{"formula": "w-AlN", "case": "(Hf(Al) + Be(Al)) complex, charge -1, spin 1/2, about C1 symmetry, nucleus: Al with 4 N at 1.87 to 1.90 Å, 5.41 Å from the atom with the most spin", "xc": "HSE06", "remark": "the isotropic part lacks core polarization", "²⁷Al principal hyperfine constant A_ii (smallest in magnitude) [MHz]": 19.0, "aluminum-27 A-tensor principal value ranked second by magnitude [MHz]": 19.1, "²⁷Al principal hyperfine constant A_ii (largest in magnitude) [MHz]": 21.8}
{"formula": "α-Al2O3", "sg": "R-3c", "case": "Ga on Al's site next to interstitial Cu, charge 0, spin 1/2, about C3 symmetry, nucleus: Al with 6 O at 1.85 to 2.00 Å, 2.79 Å from the atom with the most spin, mean of 3 alike", "xc": "HSE06", "remark": "this charge is never the stable one; the isotropic part lacks core polarization", "²⁷Al principal hyperfine constant A_ii (smallest in magnitude) [MHz]": -1.64, "aluminum-27 A-tensor principal value ranked second by magnitude [MHz]": -2.83, "²⁷Al principal hyperfine constant A_ii (largest in magnitude) [MHz]": -3.13}
{"formula": "4H-SiC", "sg": "P63mc", "case": "(Ge(Si) + Al(Si)) complex, 4H polytype, charge 0, spin 1/2, on the hexagonal site of Si and the hexagonal site of Si, about C1 symmetry, nucleus: Al with 4 C at 1.96 to 2.01 Å, part of the defect, 2.01 Å from the atom with the most spin", "xc": "HSE06", "remark": "probably depends on the cell's size; the isotropic part lacks core polarization", "²⁷Al principal hyperfine constant A_ii (smallest in magnitude) [MHz]": -17.8, "aluminum-27 A-tensor principal value ranked second by magnitude [MHz]": -40.1, "²⁷Al principal hyperfine constant A_ii (largest in magnitude) [MHz]": -41.0}